Simulation summary

| Crystal | Space group | System | Method | Remark | Result | measured |
|---|---|---|---|---|---|---|
| TaV4 | C2/m | (110) surface, 4.1 Å film | GGA-PBE | - | average distance from each atom to its closest neighbor 2.338 Å; slab thickness between the outermost nuclei 2.797 Å; shortest nearest-neighbor distance 2.266 Å | - |
| GaBSb2 | P-4m2 | neutral B_i defect, supercell of 32 atoms | r²SCAN | - | total magnetic moment per cell 1.017 μB; max. atomic spin moment ms 0.145 μB | - |
| NiRuGeSi | Pm | - | SevenNet-l3i5 (machine-learned potential) | - | incompressibility 179 GPa | - |
| TaNbW2S2O6 | Cm | - | GGA-PBEsol | - | heat of formation -1.8 eV/atom | - |
| NbZr2C2N(10-10) | P-3m1 | 5.6 Å thick film | GGA-PBEsol | - | density of electronic states g(E) within roughly 0.2 eV on either side of the Fermi level 0.601 states/eV per atom | - |
| BiSbTe3 | Cm | sheet, 1 layer | PBE+D3(BJ) | - | cleavage energy Ecl 0.4 J/m2 | - |
| LiBeAs | P4/nmm | - | SCAN | - | calculated energy gap 1.4 eV | - |
| Nb2TaC3(010) | Immm | 8.9 Å thick film | GGA-PBEsol | - | surface energy 1.8 J/m2 | - |
| AlGaP2 | R3m | Si_Ga defect, Si doping level: 25% | GGA-PBE | - | unit cell dimension a 3.878 Å; unit cell dimension c 18.98 Å; average bond length at the dopant site (4 nearest neighbors) 2.328 Å; volume change per atom -1.286 % | - |
| NbSi4C5 | Cm | B_C defect (next to 4 Si), 1 in every 25 substituted | GGA-PBEsol | - | unit cell dimension a 5.442 Å; cell parameter along the b axis 15.98 Å; unit cell dimension c 3.121 Å; average bond length at the dopant site (4 nearest neighbors) 1.956 Å; volume change per atom 1.002 % | - |
| Sn2AgLi2(001) | I4_1/amd | 5.0 Å thick film | WC | - | density of electronic states g(E) within roughly 0.2 eV on either side of the Fermi level 0.643 states/eV per atom | - |
| Al2NiCo(100) | Pmma | 4.0 Å thick film | GGA-PBE | doubtful: the average over energy may be far from the value at the Fermi level itself, and can even change the other way | density of electronic states g(E) within roughly 0.2 eV on either side of the Fermi level 0.798 states/eV per atom | - |
| GaIn4P5 | Cm | Pb_In defect (site 4 of 4), 1 in every 12 substituted | GGA-PBEsol | doubtful | total magnetic moment per cell 0.274 μB; max. atomic spin moment ms 0.034 μB | - |
| KCs3Cl4 | Im-3m | - | LDA | - | hole effective mass (harmonic mean over directions) 1.036 m_0; Hill shear modulus 14.38 GPa; isotropic Young's modulus in the Voigt–Reuss–Hill (VRH) scheme 36.31 GPa; Γ-point frequency of the computational cell's topmost phonon branch 148.6 cm-1; ν (Hill average) 0.263; longitudinal wave speed cL in a polycrystal 3.330 km/s | - |
| IrPdGe | Pm | - | revTPSS | - | calculated energy gap 0.0 eV | - |
| WTaS4 | P-6m2 | neutral V_W defect, supercell of 24 atoms | r2SCAN+D3(BJ) | - | density of electronic states g(E) within roughly 0.4 eV on either side of the Fermi level 0.595 states/eV per atom | - |
| HfTi2ZrSe7Te | - | sheet | GGA-PBE | - | heat of formation -1.2 eV/atom | - |
| ZnCd3S4 | P-43m | neutral V_Cd defect, supercell of 32 atoms | PBE+D3(BJ) | doubtful: the moment doesn't fit the electron count, so bands are partly filled on this k-mesh | total magnetic moment per cell 0.880 μB; max. atomic spin moment ms 0.162 μB | - |
| wurtzite-derived magnesium germanium nitride | - | - | PET-MAD-S 1.6 (machine-learned potential) | - | cell volume per atom 12 Å³/atom | - |
| Cd4As2S(11-20) | P3m1 | 6.7 Å thick film | r²SCAN | - | EA 4.0 eV | - |
| In2PSb | - | thin film exposing the (11-20) face, thickness ≈ 9 Å, indexed as {110} in the underlying cubic cell, Bi substituted for the outermost Sb | HSE | - | valence band maximum below the vacuum level 4.9 eV | - |
| Ca4AsSbO | I4mm | - | HSE | - | calculated direct band gap 2.081 eV | - |
| Sn2Ge4Se3Te3(010) | Cm | 6.3 Å thick film | GGA-PBE | - | EA 4.1 eV | - |
| ZnGa2S4 | R-3m | sheet, 1 layer | LDA | - | hole effective mass (harmonic mean over directions) 0.561 m_0 | - |
| Ta3HfC4 | R-3m | B_C defect (next to 2 Hf and 4 Ta), +3% (111) epitaxial strain, dopant fraction 1/16 | GGA-PBE | - | substitution energy E_sub 0.2 eV | - |
| wurtzite aluminum nitride(10-10) | - | 10.8 Å thick film | HSE06@PBE | - | valence band maximum below the vacuum level 6.6 eV | AlN (P63mc): ionisation energy = 9.5 eV (air-exposed epitaxial film, unchanged after sputter and anneal, synchrotron ARUPS) |
| MgLa3(111) | Pm-3m | 14.5 Å thick film | GGA-PBEsol | - | average distance from each atom to its closest neighbor 3.462 Å; slab thickness between the outermost nuclei 11.58 Å; shortest nearest-neighbor distance 3.435 Å | - |
| MgCdSe2 | R3m | - | HSE06@PBE | - | calculated direct band gap 2.136 eV | - |
| Sn2SiGe3(010) | Cm | 6.4 Å layer with hydrogen surface passivation | HSE | - | valence band maximum below the vacuum level 5.1 eV | - |
| orthorhombic palladium monosilicide(100) | - | 13.9 Å thick film | GGA-PBEsol | - | work function 4.9 eV | - |
| MgZnO2 | P3m1 | neutral O vacancy (next to 4 Mg), 32-atom cell, from the pure elements | LAK | doubtful: it includes the strain energy of another functional's geometry | defect formation enthalpy ΔHf 6.8 eV | - |
| NiCoAsI | P3m1 | freestanding sheet, N = 2 layers | LDA | - | cleavage energy Ecl 0.4 J/m2 | - |